Simulation summary

| crystal | method | d-band centre position E$_{d}$ [eV] | lowest second-layer exchange energy [eV] |
|---|---|---|---|
| −2% strained Pd(111) at 200 °C | RPBE | -1.80 | 0.00 |